Simulation summary

crystal & space group & case & method & remark & result \\
\hline
MnGeTeO6 & P-31c & at 300 K & r²SCAN+U & - & lattice thermal conductivity 11 W/(m K); isotopically pure lattice thermal conductivity 11 W/(m K); lattice thermal conductivity in 100 nm grains 6.7 W/(m K); lattice thermal diffusivity 4.0 mm²/s; isochoric heat capacity 2.63 MJ/(m³ K); heat capacity weighted anharmonic linewidth percent of frequency 1.2 \\
CuAu-type In0.5Ga0.5As & - & for T = 600 K & r²SCAN+rVV10 & - & lattice thermal conductivity (a) 9.4 W/(m K); lattice thermal conductivity (b) 9.4 W/(m K); lattice thermal conductivity (c) 8.3 W/(m K) \\
strontium tantalum nitride (Sr2TaN3) & C2/c & for T = 600 K & r²SCAN & - & lattice thermal conductivity 1.3 W/(m K); isotopically pure lattice thermal conductivity 1.3 W/(m K); lattice thermal conductivity in 100 nm grains 1.2 W/(m K); lattice thermal diffusivity 0.62 mm²/s; isochoric heat capacity 2.18 MJ/(m³ K); heat capacity weighted anharmonic linewidth percent of frequency 5.9 \\
Sr2ZnAsP & Cmc21 & at 600 K & r²SCAN+rVV10 & - & lattice thermal conductivity 0.91 W/(m K); isotopically pure lattice thermal conductivity 0.91 W/(m K); lattice thermal conductivity in 100 nm grains 0.80 W/(m K); lattice thermal diffusivity 0.58 mm²/s; isochoric heat capacity 1.58 MJ/(m³ K); heat capacity weighted anharmonic linewidth percent of frequency 6.7 \\
iron cobalt boride (FeCo2B) & Pnma & for T = 600 K & r²SCAN & metallic, and in good metals electrons carry most of the heat; the lattice part leaves out scattering by electrons, so may be too high & lattice thermal conductivity 4.7 W/(m K); isotopically pure lattice thermal conductivity 4.7 W/(m K); lattice thermal conductivity in 100 nm grains 3.9 W/(m K); lattice thermal diffusivity 1.1 mm²/s; isochoric heat capacity 4.14 MJ/(m³ K); heat capacity weighted anharmonic linewidth percent of frequency 1.9 \\
ordered CdGeAs1.5P0.5 & C2 & for T = 300 K & r²SCAN+rVV10 & - & lattice thermal conductivity 7.1 W/(m K); isotopically pure lattice thermal conductivity 7.2 W/(m K); lattice thermal conductivity in 100 nm grains 2.9 W/(m K); lattice thermal diffusivity 4.5 mm²/s; isochoric heat capacity 1.59 MJ/(m³ K); heat capacity weighted anharmonic linewidth percent of frequency 1.2 \\
magnesium nickel oxide (Mg2NiO3) & C2/m & for T = 600 K & r²SCAN+U & - & lattice thermal conductivity (a) 12 W/(m K); lattice thermal conductivity (b) 10 W/(m K); lattice thermal conductivity (c) 11 W/(m K) \\
strontium gallium nitride (Sr6GaN5) & P63/mcm & for T = 300 K & r²SCAN & - & lattice thermal conductivity (a) 3.0 W/(m K); lattice thermal conductivity (b) 3.0 W/(m K); lattice thermal conductivity (c) 4.2 W/(m K) \\